With r2SCAN, we obtain for C in an interstitial position (C<sub>i</sub>) in monoclinic ZrO<sub>2</sub> (net magnetization 0 μB (q = 0), 1 μB (q = -1), metastable geometry for q = 0) (remark: one charge is never the lowest (negative U); the host also self-traps holes; such barriers missed their lab check, and real ones can be far lower) a classical activation energy for hole capture at charge -1, from the CC diagram of 0.63 eV and a Marcus hole-capture barrier, q = -1 of 0.45 eV.
With DD-r2SCAN, we obtain for a substitutional Pb impurity at the Zn site (Pb<sub>Zn</sub>) in ZnO (N↑ − N↓ equivalent to 1 μB at q = +1 and 0 μB at q = 0) (remark: such barriers missed their lab check, and real ones can be far lower) a classical barrier for electron capture at charge state +1 (configuration-coordinate diagram) of 0.20 eV, an electron capture barrier from Marcus theory (initial charge state +1) of 0.14 eV, a classical activation energy for hole capture at charge 0, from the CC diagram of 0.40 eV and a Marcus hole-capture barrier, q = 0 of 0.37 eV.
Calculations on Zn on Ga's site next to a vacancy of Ga in wurtzite GaN (P63mc) (net spin 0 μB at charge 0 and 1 μB at charge -1, in a metastable form at charge -1) with DD-r2SCAN (remark: the same atoms are lower as another defect; such barriers missed their lab check, and real ones can be far lower) yield a classical barrier for electron capture at charge state 0 (configuration-coordinate diagram) of 0.07 eV, an electron capture barrier from Marcus theory (initial charge state 0) of 0.06 eV, a classical activation energy for hole capture at charge -1, from the CC diagram of 0.60 eV and a Marcus hole-capture barrier, q = -1 of 0.33 eV.
Calculations on Ge on Si's site next to Si on C's site in 4H-SiC (P63mc) (on the hexagonal site of Si and the quasi-cubic site of C, net spin 1 μB at charge +1 and 0 μB at charge 0) with HISS (remark: the same atoms are lower as another defect; the carrier changes its orbital on the way; from an extrapolated curve; such barriers missed their lab check, and real ones can be far lower) yield a classical activation energy for hole capture at charge 0, from the CC diagram of 0.00 eV.
With HISS, we obtain for a defect pair of a substitutional Ti impurity at the Ga site and an O vacancy defect (Ti<sub>Ga</sub>–Vac<sub>O</sub>) in monoclinic Ga<sub>2</sub>O<sub>3</sub> (Ga site with 6 O neighbours at a mean 2.00 Å and O site with 4 Ga neighbours at a mean 2.01 Å, magnetic moment 0 μ_B at q = +3 and 1 μ_B at q = +2) (remark: one charge is never the lowest (negative U); the pair isn't bound at some charges; from an extrapolated curve; such barriers missed their lab check, and real ones can be far lower) a classical barrier for electron capture at charge state +3 (configuration-coordinate diagram) of 0.23 eV.
With HSE06, we obtain for Ti on Hf's site next to interstitial N in monoclinic HfO2 (P21/c) (net spin 1 μB at charge +2 and 0 μB at charge +1) (remark: a lower electronic state was found; the host also self-traps holes; from an extrapolated curve; such barriers missed their lab check, and real ones can be far lower) a classical activation energy for hole capture at charge +1, from the CC diagram of 0.00 eV.
Calculations on a substitutional B impurity at the Be site (B<sub>Be</sub>) in wurtzite BeO (net magnetization 1 μB (q = -2), 0 μB (q = -3), metastable geometry for q = -3) with r2SCAN (remark: it has rearranged away from the named sites; one charge is never the lowest (negative U); such barriers missed their lab check, and real ones can be far lower) yield a classical barrier for electron capture at charge state -2 (configuration-coordinate diagram) of 0.14 eV and an electron capture barrier from Marcus theory (initial charge state -2) of 0.12 eV.
With DD-r2SCAN, we obtain for a substitutional La impurity at the Zr site (La<sub>Zr</sub>) in ordered Hf<sub>0.5</sub>Zr<sub>0.5</sub>O<sub>2</sub> (Pc) (N↑ − N↓ equivalent to 1 μB at q = 0 and 0 μB at q = -1) (remark: the same atoms are lower as another defect; such barriers missed their lab check, and real ones can be far lower) a classical barrier for electron capture at charge state 0 (configuration-coordinate diagram) of 1.59 eV.
Calculations on a Ga-on-As antisite defect (Ga<sub>As</sub>) in GaAs (N↑ − N↓ equivalent to 1 μB at q = -1 and 0 μB at q = -2) with r2SCAN (remark: from an extrapolated curve; such barriers missed their lab check, and real ones can be far lower) yield a classical activation energy for hole capture at charge -2, from the CC diagram of 0.48 eV.
Calculations on a defect pair of a substitutional Zn impurity at the In site and H in an interstitial position (Zn<sub>In</sub>–H<sub>i</sub>) in bixbyite In<sub>2</sub>O<sub>3</sub> (Ia-3) (In sublattice position coordinated by 6 O atoms, mean separation 2.19 Å, total spin magnetization 1 μB (charge state +1), 0 μB (charge state 0), metastable state of the +1 defect) with r2SCAN (remark: such barriers missed their lab check, and real ones can be far lower) yield a classical barrier for electron capture at charge state +1 (configuration-coordinate diagram) of 0.48 eV.
Calculations on a defect pair of a substitutional P impurity at the Si site and H in an interstitial position (P<sub>Si</sub>–H<sub>i</sub>) in alpha-quartz SiO<sub>2</sub> (P3<sub>2</sub>21) (net magnetization 1 μB (q = -1), 0 μB (q = -2), metastable geometry for q = -1) with HISS (remark: one charge is never the lowest (negative U); the pair isn't bound at some charges; such barriers missed their lab check, and real ones can be far lower) yield a classical barrier for electron capture at charge state -1 (configuration-coordinate diagram) of 0.27 eV, an electron capture barrier from Marcus theory (initial charge state -1) of 0.30 eV and a Marcus hole-capture barrier, q = -2 of 1.97 eV.
Calculations on a defect pair of a substitutional Ga impurity at the Al site and an O vacancy defect (Ga<sub>Al</sub>–Vac<sub>O</sub>) in sapphire (Al<sub>2</sub>O<sub>3</sub>) (net magnetization 0 μB (q = +2), 1 μB (q = +1), metastable geometry for q = +1) with DD-r2SCAN (remark: one charge is never the lowest (negative U); such barriers missed their lab check, and real ones can be far lower) yield a classical activation energy for hole capture at charge +1, from the CC diagram of 1.51 eV and a Marcus hole-capture barrier, q = +1 of 1.36 eV.
Calculations on a substitutional Ge impurity at the Zn site (Ge<sub>Zn</sub>) in ZnTe (N↑ − N↓ equivalent to 0 μB at q = +2 and 1 μB at q = +1) with HISS (remark: from an extrapolated curve; such barriers missed their lab check, and real ones can be far lower) yield a classical barrier for electron capture at charge state +2 (configuration-coordinate diagram) of 1.91 eV.
Calculations on a Mg vacancy defect (Vac<sub>Mg</sub>) in MgO (N↑ − N↓ equivalent to 4 μB at q = +2 and 3 μB at q = +1) with DD-r2SCAN (remark: the spin is unsure; the carrier changes its orbital on the way; such barriers missed their lab check, and real ones can be far lower) yield a classical activation energy for hole capture at charge +1, from the CC diagram of 0.01 eV and a Marcus hole-capture barrier, q = +1 of 0.01 eV.
Calculations on a substitutional Rh impurity at the Ti site (Rh<sub>Ti</sub>) in rutile (TiO<sub>2</sub>) (N↑ − N↓ equivalent to 1 μB at q = 0 and 0 μB at q = -1) with HISS (remark: depends on the cell's size; the host also self-traps holes; such barriers missed their lab check, and real ones can be far lower) yield a classical activation energy for hole capture at charge -1, from the CC diagram of 0.21 eV and a Marcus hole-capture barrier, q = -1 of 0.18 eV.
Calculations on an In-on-P antisite defect (In<sub>P</sub>) in InP (N↑ − N↓ equivalent to 1 μB at q = -1 and 0 μB at q = -2) with HSE06 (remark: from an extrapolated curve; such barriers missed their lab check, and real ones can be far lower) yield a classical activation energy for hole capture at charge -2, from the CC diagram of 1.61 eV.